Simulation summary

At the r2SCAN+U level, ZnNiP4O12(100) (C2/c) (top layer O, then O and O, from the bulk band edges) shows an electron affinity of 4.26 eV. According to HSE06, NiP2O6(110) (C2/c) (top layer a half layer of Ni, then Ni and O, from the bulk band edges) has an electron affinity of 2.51 eV.